Computed values

Calculations on gray antimony (Sb) with optB86b-vdW yield a ρ_calc of 6.52 g/cm^3, a ΔE vs. competing phases of 0 meV/atom and a density of states at the Fermi level of 0.06 per eV per atom. When it is measured, the density is 6.62 g/cm³ (as-cast).